Q: What does HSE06-D3(BJ) on r²SCAN+rVV10 geometries give for a bilayer heterojunction with a BN top layer and a polar CuBiP<sub>2</sub>Se<sub>6</sub> bottom layer (√7×√7 supercell stacked on 1×1 with a 19° rotation, lattice mismatch taken up by the polar layer, whose dipole points away from the BN on its side without Cu) (remark: not checked against measurements)?
A: The electrostatic potential jump across the slab, top minus bottom vacuum is -0.135 V.

Task: estimate the HSE06-D3(BJ) on r²SCAN+rVV10 geometries result for a bilayer heterojunction with a WS<sub>2</sub> top layer and a polar CuInP<sub>2</sub>Se<sub>6</sub> bottom layer (2×2 on 1×1, polar layer lattice-matched by strain and polarized toward WS<sub>2</sub>, contact on its copper side) (remark: not checked against measurements).
Answer: electrostatic potential jump across the slab, top minus bottom vacuum 0.369 V

Task: estimate the HSE06-D3(BJ) on r²SCAN+rVV10 geometries result for a bilayer heterojunction with a MoS<sub>2</sub> top layer and a polar CuInP<sub>2</sub>S<sub>6</sub> bottom layer (2×2 on 1×1, polar layer lattice-matched by strain and polarized toward MoS<sub>2</sub>, contact on its copper side) (remark: not checked against measurements).
Answer: electrostatic potential jump across the slab, top minus bottom vacuum 0.495 V

Task: estimate the HSE06-D3(BJ) on r²SCAN+rVV10 geometries result for an InSe monolayer on a polar single-layer α-In<sub>2</sub>Se<sub>3</sub> substrate (1×1 InSe on the octahedral side of a 1×1 polar layer, the latter strained to match with its dipole pointing away from the interface) (remark: not checked against measurements).
Answer: electrostatic potential jump across the slab, top minus bottom vacuum -1.342 V

Q: What does HSE06-D3(BJ) on r²SCAN+rVV10 geometries give for monolayer MoSe2 on a polar monolayer of CuBiP2Se6 (2×2 on 1×1 cells, the polar layer strained to fit, the polar layer's dipole away from MoSe2, which lies on its side without the Cu) (remark: not checked against measurements)?
A: The electrostatic potential jump across the slab, top minus bottom vacuum is -0.295 V.

Task: estimate the HSE06-D3(BJ) on r²SCAN+rVV10 geometries result for a vertical heterostructure of one InSe monolayer on one polar α-In<sub>2</sub>Se<sub>3</sub>-type Al<sub>2</sub>Te<sub>3</sub> monolayer (1×1 polar layer strained to the 1×1 InSe lattice, with its polarization and tetrahedrally coordinated side toward the overlayer) (remark: not checked against measurements).
Answer: electrostatic potential jump across the slab, top minus bottom vacuum 1.399 V

Task: estimate the HSE06-D3(BJ) on r²SCAN+rVV10 geometries result for a vertical heterostructure of one SnS<sub>2</sub> monolayer on one polar α-In<sub>2</sub>Se<sub>3</sub>-type Ga<sub>2</sub>S<sub>3</sub> monolayer (1×1 SnS<sub>2</sub> on the octahedral side of a 1×1 polar layer, the latter strained to match with its dipole pointing away from the interface) (remark: not checked against measurements).
Answer: electrostatic potential jump across the slab, top minus bottom vacuum -1.606 V

Q: What does HSE06-D3(BJ) on r²SCAN+rVV10 geometries give for monolayer AlTe in the GaSe structure on polar monolayer α-In<sub>2</sub>Se<sub>3</sub> (1×1 on 1×1 cells, the polar layer strained to fit, the polar layer's dipole towards GaSe-type AlTe, which lies on its fourfold side) (remark: not checked against measurements)?
A: The electrostatic potential jump across the slab, top minus bottom vacuum is 1.453 V.

Task: estimate the HSE06-D3(BJ) on r²SCAN+rVV10 geometries result for monolayer MoS2 on a polar monolayer of CuInP2Se6 (2×2 on 1×1 cells, the polar layer strained to fit, the polar layer's dipole towards MoS2, which lies on its side with the Cu) (remark: not checked against measurements).
Answer: electrostatic potential jump across the slab, top minus bottom vacuum 0.333 V

Task: estimate the HSE06-D3(BJ) on r²SCAN+rVV10 geometries result for a vertical heterostructure of one SnSe<sub>2</sub> monolayer on one polar α-In<sub>2</sub>Se<sub>3</sub>-type In<sub>2</sub>S<sub>3</sub> monolayer (1×1 SnSe<sub>2</sub> on the octahedral side of a 1×1 polar layer, the latter strained to match with its dipole pointing away from the interface) (remark: not checked against measurements).
Answer: electrostatic potential jump across the slab, top minus bottom vacuum -1.691 V

Q: What does HSE06-D3(BJ) on r²SCAN+rVV10 geometries give for a vertical heterostructure of one MoS<sub>2</sub> monolayer on one polar α-In<sub>2</sub>Se<sub>3</sub>-type Ga<sub>2</sub>S<sub>3</sub> monolayer (2×2/√3×√3 stacking, 30° rotation, mismatch taken up by the polar layer, its sixfold-coordinated side facing MoS<sub>2</sub> and its dipole pointing away) (remark: not checked against measurements)?
A: The electrostatic potential jump across the slab, top minus bottom vacuum is -1.613 V.